First-principles data

1. ZrCu2Zn20 [Fd-3m, #227], zinc 2p core state, reference: zinc, in space group 194: r2SCAN core-electron binding energy (CEBE) measured from the Fermi level 1021.78 eV, core-level shift -0.02 eV, initial-state core-level shift -0.01 eV, final-state screening contribution to the chemical shift -0.01 eV
2. NiGe [C2/m, #12], nickel 2p core state, reference: NiAl, in space group 221: r2SCAN core-electron binding energy (CEBE) measured from the Fermi level 852.87 eV, core-level shift 0.07 eV, initial-state core-level shift 0.14 eV, final-state screening contribution to the chemical shift -0.07 eV
3. MoRu7 [P-6m2, #187], molybdenum 3d core state, reference: molybdenum, in space group 229: r2SCAN core-electron binding energy (CEBE) measured from the Fermi level 227.68 eV, core-level shift -0.22 eV, initial-state core-level shift -0.14 eV, final-state screening contribution to the chemical shift -0.08 eV
4. V5S4 [I4/m, #87], sulfur 2p core state, reference: 2H-TaS2, in space group 194: r2SCAN core-electron binding energy (CEBE) measured from the Fermi level 162.75 eV, core-level shift 1.94 eV, initial-state core-level shift 1.76 eV, final-state screening contribution to the chemical shift 0.18 eV
5. A15 Ti3Au, titanium 2p core state, reference: titanium, in space group 194: r2SCAN core-electron binding energy (CEBE) measured from the Fermi level 453.50 eV, core-level shift -0.30 eV, initial-state core-level shift -0.29 eV, final-state screening contribution to the chemical shift -0.01 eV
6. Co7NiSi16 [Fm-3m], Co 2p core level, reference: CoTe2, in space group 164: r2SCAN core-electron binding energy (CEBE) measured from the Fermi level 778.56 eV, core-level shift 0.50 eV, initial-state core-level shift 0.35 eV, final-state screening contribution to the chemical shift 0.14 eV
7. LaPdGa6 [P4/mmm, #123], palladium 3d core state, reference: palladium, in space group 225: r2SCAN core-electron binding energy (CEBE) measured from the Fermi level 337.17 eV, core-level shift 2.09 eV, initial-state core-level shift 1.34 eV, final-state screening contribution to the chemical shift 0.75 eV
8. Ta2Si [I4/mcm, #140], tantalum 4f core state, reference: tantalum, in space group 229: r2SCAN core-electron binding energy (CEBE) measured from the Fermi level 22.54 eV, core-level shift 0.94 eV, initial-state core-level shift 0.87 eV, final-state screening contribution to the chemical shift 0.08 eV
9. C15 TiCo2 [Fd-3m], Co 2p core level, reference: CoTe2, in space group 164: r2SCAN core-electron binding energy (CEBE) measured from the Fermi level 778.52 eV, core-level shift 0.46 eV, initial-state core-level shift 1.07 eV, final-state screening contribution to the chemical shift -0.61 eV
10. ZrFeP [Pnma], P 2p core level, reference: CoP, in space group 62: r2SCAN core-electron binding energy (CEBE) measured from the Fermi level 129.09 eV, core-level shift -0.41 eV, initial-state core-level shift -0.72 eV, final-state screening contribution to the chemical shift 0.31 eV
11. epsilon-TaN [P-62m, #189], nitrogen 1s core state, reference: TiN, in space group 225: r2SCAN core-electron binding energy (CEBE) measured from the Fermi level 398.00 eV, core-level shift 0.83 eV, initial-state core-level shift 0.51 eV, final-state screening contribution to the chemical shift 0.32 eV
12. Pt2Sn3 [P63/mmc, #194], platinum 4f core state, reference: platinum, in space group 225: r2SCAN core-electron binding energy (CEBE) measured from the Fermi level 72.08 eV, core-level shift 1.01 eV, initial-state core-level shift 0.32 eV, final-state screening contribution to the chemical shift 0.69 eV